- Si, iridium substitutional (Ir_Si), charge state -1, free-carrier scattering neglected, defect concentration 1 × 10²⁰ cm⁻³, T = 300 K, RTA: r2SCAN + T-matrix and Boltzmann transport (remark: this method missed its lab check on dopants that give free carriers; rough, as its electronic state depends on the k-points) frequency below which phonons carry 50% of the heat 4.5 THz, phonon MFP Λ at κ_cum/κ_L = 50% 37 nm
- 4H-SiC [P6_3mc, hexagonal], palladium dopant on a silicon site (Pd_Si), polytype 4H, site Si_h, q = +2, N_def = 1E20 cm^-3, T = 300 K, BTE-RTA, carrier scattering excluded: HSE06 (partly with r2SCAN force constants) + T-matrix and Boltzmann transport (remark: the same calculation in r2SCAN missed its lab check on dopants that give free carriers; the defect's scattering is probably a little low; from a small supercell, whose images affect the defect strongly) frequency below which phonons carry 50% of the heat 2.6 THz, phonon MFP Λ at κ_cum/κ_L = 50% 1200 nm
- β-Si3N4, sulfur dopant on a nitrogen site (S_N), N(2c) site on the C_3 axis, q = -1, no phonon–carrier scattering, n_def = 1×10²⁰ cm⁻³, T = 300 K, BTE-RTA: HSE06 (partly with r2SCAN force constants) + T-matrix and Boltzmann transport (remark: the same calculation in r2SCAN missed its lab check on dopants that give free carriers; the defect's scattering is probably a little low; this method makes the pure crystal's conductivity far too high) frequency below which phonons carry 50% of the heat 3.2 THz, phonon MFP Λ at κ_cum/κ_L = 50% 450 nm
- zinc-blende GaP [F-43m], interstitial C, charge +1, 1 unpaired electron, no free-carrier scattering, 1e20 defects/cm³, 300 K, relaxation-time approximation: r2SCAN + T-matrix and Boltzmann transport (remark: this method missed its lab check on dopants that give free carriers; the defect's scattering is probably a little low; leaves out scattering by the defect's spin or reorientation) frequency below which phonons carry 50% of the heat 1.4 THz, phonon MFP Λ at κ_cum/κ_L = 50% 530 nm
- α-Al2O3, silicon interstitial (Si_i), charge state +2, free-carrier scattering neglected, defect concentration 1 × 10²⁰ cm⁻³, T = 300 K, RTA: r2SCAN + T-matrix and Boltzmann transport (remark: this method missed its lab check on dopants that give free carriers; the defect's scattering is probably a little low) frequency below which phonons carry 50% of the heat 3.6 THz, phonon MFP Λ at κ_cum/κ_L = 50% 65 nm
- monoclinic HfO2 [P2_1/c, monoclinic], erbium dopant on a hafnium site (Er_Hf), charge state -1, free-carrier scattering neglected, defect concentration 1 × 10²⁰ cm⁻³, T = 300 K, RTA: r2SCAN + T-matrix and Boltzmann transport (remark: this method missed its lab check on dopants that give free carriers; the defect's scattering is probably a little low; the host's anharmonic force constants fit less well than usual) frequency below which phonons carry 50% of the heat 2.3 THz, phonon MFP Λ at κ_cum/κ_L = 50% 41 nm
- ZnInGaO4 [R3m], Ce on Ga's site, ordered model, charge +1, no free-carrier scattering, 1e20 defects/cm³, 300 K, relaxation-time approximation: r2SCAN + T-matrix and Boltzmann transport (remark: this method missed its lab check on dopants that give free carriers; the defect's scattering is probably a little low; the real, disordered material conducts heat much less well) frequency below which phonons carry 50% of the heat 1.3 THz, phonon MFP Λ at κ_cum/κ_L = 50% 230 nm
- C [Fd-3m], interstitial Li, neutral, 1 unpaired electron, 1e20 defects/cm³, 300 K, relaxation-time approximation: PBEsol (partly with r2SCAN force constants) + T-matrix and Boltzmann transport (remark: the same calculation in r2SCAN missed its lab check; leaves out scattering by the defect's spin or reorientation; from a small supercell, whose images affect the defect strongly) frequency below which phonons carry 50% of the heat 6.9 THz, phonon MFP Λ at κ_cum/κ_L = 50% 1400 nm
- β-Ga2O3, palladium dopant on a gallium site (Pd_Ga), octahedrally coordinated Ga site, charge state +1, 1×10²⁰ defects per cm³, relaxation time approximation at 300 K, excluding scattering by free carriers: HSE06 (partly with r2SCAN force constants) + T-matrix and Boltzmann transport (remark: the same calculation in r2SCAN missed its lab check on dopants that give free carriers; the defect's scattering is probably a little low) frequency below which phonons carry 50% of the heat 2.2 THz, phonon MFP Λ at κ_cum/κ_L = 50% 76 nm
- AlN, magnesium interstitial (Mg_i), charge state 0, defect concentration 1×10²⁰ cm⁻³, T = 300 K, within the RTA: PBEsol (partly with r2SCAN force constants) + T-matrix and Boltzmann transport (remark: the same calculation in r2SCAN missed its lab check) frequency below which phonons carry 50% of the heat 2.7 THz, phonon MFP Λ at κ_cum/κ_L = 50% 710 nm
- InP, carbon interstitial (C_i), charge state +2, free-carrier scattering neglected, defect concentration 1 × 10²⁰ cm⁻³, T = 300 K, RTA: HSE06 (partly with r2SCAN force constants) + T-matrix and Boltzmann transport (remark: the same calculation in r2SCAN missed its lab check on dopants that give free carriers; the defect's scattering is probably a little low; from a small supercell, whose images affect the defect strongly) frequency below which phonons carry 50% of the heat 0.77 THz, phonon MFP Λ at κ_cum/κ_L = 50% 610 nm
- InN, molybdenum dopant on an indium site (Mo_In), charge state +3, free-carrier scattering neglected, defect concentration 1 × 10²⁰ cm⁻³, T = 300 K, RTA: r2SCAN + T-matrix and Boltzmann transport (remark: this method missed its lab check on dopants that give free carriers; the defect's scattering is probably a little low; the change in the bonds probably reaches beyond the atoms calculated) frequency below which phonons carry 50% of the heat 1.5 THz, phonon MFP Λ at κ_cum/κ_L = 50% 480 nm